First-principles data

At the r2SCAN+rVV10 level, the (110) surface of VCr2Mn (F-43m) (4.0 Å film) (remark: doubtful: the run may have ended in a false, metastable or unconverged electronic or spin state) shows an electronic density of states near the Fermi level (within about 0.2 eV) of 0.956 states/eV per atom, a spin polarization near E<sub>F</sub> of -6.71 % and a largest on-site spin moment of 3.949 μ_B. At the r2SCAN level, the (100) facet of AlAu<sub>2</sub>Ti<sub>5</sub> (I4/mmm) (thickness t = 6.0 Å) shows an electronic density of states near the Fermi level (within about 0.2 eV) of 1.152 states/eV per atom. According to HISS, the (100) facet of Mo<sub>4</sub>Nb (I4/m) (thickness t = 10.6 Å) has an electronic density of states near the Fermi level (within about 0.2 eV) of 0.664 states/eV per atom. At the N12 level, W<sub>2</sub>TaTi (F-43m) shows an electronic density of states near the Fermi level (within about 0.2 eV) of 1.167 states/eV per atom and an average v<sub>F</sub> of 5.026 10⁵ m/s. At the HSE06 level, the (100) facet of Ir<sub>4</sub>YGe<sub>6</sub> (I-42m) (thickness t = 9.9 Å) shows an electronic density of states near the Fermi level (within about 0.2 eV) of 0.267 states/eV per atom. At the rev-vdW-DF2 level, a 2D form of NbZrSe<sub>4</sub> (P2/m) (1 monolayer) shows an electronic density of states near the Fermi level (within about 0.2 eV) of 0.452 states/eV per atom. According to WC, LaMg<sub>5</sub>Sr<sub>4</sub> (P4/mmm) has an electronic density of states near the Fermi level (within about 0.2 eV) of 0.879 states/eV per atom. At the PBEsol level, the (10-11) facet of Au<sub>2</sub>Pt<sub>3</sub> (R-3m) (thickness t = 9.7 Å) shows an electronic density of states near the Fermi level (within about 0.2 eV) of 1.163 states/eV per atom. At the rev-vdW-DF2 level, the (101) surface of Li2CuSn2 (I41/amd) (8.6 Å film) shows an electronic density of states near the Fermi level (within about 0.2 eV) of 0.348 states/eV per atom. According to HSE12s, Cr<sub>3</sub>V<sub>5</sub> (P4/mmm) has an electronic density of states near the Fermi level (within about 0.2 eV) of 0.988 states/eV per atom. According to vdW-DF2, the (100) facet of BiCuBaAs (P4/nmm) (thickness t = 6.5 Å) (remark: doubtful) has an electronic density of states near the Fermi level (within about 0.2 eV) of 0.789 states/eV per atom. At the PBEsol level, RhFe<sub>2</sub>Cr (I4/mmm) (remark: doubtful) shows an electronic density of states near the Fermi level (within about 0.2 eV) of 1.250 states/eV per atom, an average v<sub>F</sub> of 2.656 10⁵ m/s, a spin polarization near E<sub>F</sub> of -4.66 %, a G<sub>VRH</sub> of 114.0 GPa, a polycrystalline Young's modulus (Hill) of 263.9 GPa and an elastic constant C<sub>11</sub> of 206.7 GPa. According to r2SCAN, the (100) facet of Sc<sub>3</sub>Se<sub>2</sub>S (Immm) (thickness t = 9.4 Å) has an electronic density of states near the Fermi level (within about 0.2 eV) of 0.658 states/eV per atom. According to HISS, the (110) facet of Ga<sub>6</sub>ZnCa<sub>2</sub> (C2/m) (thickness t = 15.1 Å) has an electronic density of states near the Fermi level (within about 0.2 eV) of 0.277 states/eV per atom. According to PBEsol, the (101) facet of Sn<sub>2</sub>Ir<sub>2</sub>Ba (I4/mmm) (thickness t = 8.3 Å) has an electronic density of states near the Fermi level (within about 0.2 eV) of 0.467 states/eV per atom. At the HSE06 level, the (100) facet of IrZr<sub>3</sub> (I-42m) (thickness t = 13.3 Å) shows an electronic density of states near the Fermi level (within about 0.2 eV) of 0.894 states/eV per atom.